Compound & Space group & System & Method & E_surf [J/m^2] & experimental value \\
\hline
NiSb3Zr5(11-20) surface & P63/mcm & terminated by Zr over 2 Sb & r²SCAN & 1.40 & - \\
CaCd2P2 & P-3m1 & (0001) surface, ending in Cd over P & r²SCAN & 0.53 & - \\
cesium hexafluorobromate(V) & R-3 & (14-50) surface plane, terminated by 2 F (out of CsBrF6) over CsBrF4 (out of CsBrF6) and CsBrF6 & r²SCAN & 0.10 & - \\
dipotassium tetrachlorocobaltate(0 0 1) surface & P21/c & terminated by K over Cl & r2SCAN+U+rVV10 & 0.26 & - \\
B6Ba3O16Si2(0 1 1) surface & P-1 & terminated by half a plane of Ba over B & r²SCAN & 0.72 & - \\
Cr5KS8(9 1 -1) surface & C2/m & terminated by CrS3 (out of Cr5KS8) over KCr4S5 (out of Cr5KS8) and Cr5KS8 & r²SCAN & 0.80 & - \\
PSe(0 0 1) surface & P21/c & terminated by P over Se & r2SCAN+rVV10 & 0.14 & - \\
B4Co2Ti(1 0 1) surface & Immm & terminated by half a plane of Ti over B & r²SCAN & 3.56 & - \\
gamma-elemental iron(1 1 1) surface & - & terminated by Fe over Fe & r²SCAN & 2.42 & Fe (γ, Fm-3m): mean surface energy 2.1 J/m² (polycrystal) \\
scheelite-type scandium orthovanadate(1 0 1) surface & - & terminated by O over O, V and O & r²SCAN & 1.08 & - \\
L12 Rh3Ti(1 1 0) surface & - & terminated by half a plane of Rh over TiRh & r²SCAN & 2.56 & - \\
SrIrIn4 & Pmma & (100) surface, ending in half a plane of In over In and SrIrIn & r²SCAN & 1.01 & - \\
D0a NbPt3(1 0 0) surface & - & terminated by NbPt3 over NbPt3 & r²SCAN & 1.95 & - \\
NiPtIrO6 & P-31c & (0001) surface, ending in half a plane of Ni over 3 O & r²SCAN & 0.66 & - \\
MgHgSe2 & R3m & (11-20) surface, ending in MgHgSe2 over MgHgSe2 & r2SCAN+rVV10 & 0.46 & - \\
Y2RuPt & P4/mmm & (100) surface, ending in half a plane of RuPt over 2 Y & r²SCAN & 1.74 & - \\